| Crystal | Symmetry | System | Theory | D(E) averaged from about 0.2 eV below to about 0.2 eV above EF [states/eV per atom] |
|---|---|---|---|---|
| BaCu2As2 | I4/mmm | (101) surface, 3.9 Å film | optB88-vdW | 0.369 |